wz-GaN with a cation-site Sc concentration of 25%, (0001) film at -2% biaxial strain, one quasi-random Ga36Sc12N48 cell, uniform polarization reversal through the layered hexagonal structure by r²SCAN (remark: not checked against measurements) => switching barrier E_b 498.7 meV per formula unit, energy of the switched state referenced to the as-built state, dopants staying on the same sites 1.6 meV per formula unit
clean W(110), surface W atom (bonded to 10 W, and to N of the adsorbate; 0.1 Å above the adsorbate-free surface's top heavy atom) beside intact adsorbed NMe3, coverage 0.88 per nm² by PBEsol ΔSCF on r2SCAN+rVV10 geometries (remark: its lab check passed, but had no case like this) => binding energy of the W 4f7/2 photoemission line (zero at the Fermi level, calibrated using one measured line) 31.33 eV, W 4f7/2 binding energy shift relative to the substrate peak -0.07 eV
single H trapped at an O vacancy in amorphous Ga–Zn–O with an Ga:Zn cation ratio of 1:1, mean over sites by DD-PBE0 + transition-state theory with r2SCAN prefactors (remark: a learned potential made the glass; not checked against measurements) => log10 of the hop rate (s⁻¹) for the lowest-barrier H jump between metal atoms, charge state +1, 100 °C -12.2, log10 of the hop rate (s⁻¹) for the lowest-barrier H jump between metal atoms, charge state +1, 250 °C -4.9, log10 of the hop rate (s⁻¹) for the lowest-barrier H jump between metal atoms, charge state +1, 400 °C -0.8
amorphous In-Ga-Zn oxide (In:Ga:Zn = 2:3:1), O atom (bonded to 1 In, 1 Ga and 1 Zn at 1.82 to 2.13 Å), defect-free, quenched sample 2 by LAK on r2SCAN geometries (remark: such values missed their lab check; a learned potential made the glass) => ¹⁷O C_Q 3.73 MHz
C on B's site beside an adatom of H in free-standing monolayer h-BN by r2SCAN+rVV10 (remark: the conduction band edge is a weakly bound state; such values missed their lab check) => (0/−1) CTL below the CBM -0.56 eV
Si (silicon) [Fd-3m], Al interstitial at the 90° Shockley partial dislocation, Burgers vector 1/6⟨112⟩, line along ⟨110⟩, glide plane (111), core structure: glide set, with the double-period reconstruction, one defect per 15.4 Å of line by HSE06 on r2SCAN geometries (remark: the same calculation in r2SCAN missed its lab check) => segregation energy to the dislocation for charge state +1, sign chosen so that positive means attraction 1.22 eV
monoclinic zirconia [P21/c], Zr_i, charge +3, spin 1/2, about C1 symmetry, nucleus: Zr with 7 O at 2.01 to 2.36 Å and 1 Zr at 2.57 Å, 2.57 Å from the atom with the most spin by PBEsol on HSE06 geometries (remark: hardly checked against measurements for such a metal; much of the isotropic part may be the PAW potential's error; the isotropic part is numerically unsure by about 3 MHz; the orbital term is left out, and may be large; the isotropic part lacks core polarization) => a_iso(⁹¹Zr) 15.6 MHz
α-aluminum fluoride [R-3c], Co_Al by DD-RSH-CAM (remark: less sure for a partly filled d or f shell; the host's gap may be too wide; this method missed its lab check) => (0/−1) CTL above the VBM 8.42 eV, (0/−1) CTL below the CBM 7.10 eV